Calculated properties

[LAK on r2SCAN geometries] a-InGaZnO₄, In atom (bonded to 5 O; 3.94 Å from the defect) at an O vacancy holding two H (charge 0; as one H on metal and a hydroxyl; the missing O was bonded to 3 In; nearest metals In at 2.0 Å, In at 2.1 Å, In at 2.3 Å, Zn at 3.0 Å and Zn at 3.2 Å) (remark: such values missed their lab check, which had only other elements; a learned potential made the glass; it may ionize in a larger cell; includes a lasting rearrangement of the glass): quadrupole coupling C_Q of ¹¹⁵In = 287 MHz